Calculated properties

| formula | space group | case | functional | Zn magnetic moment at the saddle point [μ_B] | defect relaxation volume in the saddle-point configuration [Å^3] | d$_{min}$(Zn-Al) at the TS [Å] | d$_{min}$(Zn-Ti) at the TS [Å] |
|---|---|---|---|---|---|---|---|
| Ti$_{2}$AlN | P6$_{3}$/mmc, #194 | Zn$_{\mathrm{i}}$ diffusion | r2SCAN | 0 | 11.2 | 2.22 | 2.54 |